Calculated properties

When orthorhombic LiGaF₄ (Cmmm) is calculated with r2SCAN meta-GGA, the net magnetic moment is 0.00 μB/atom.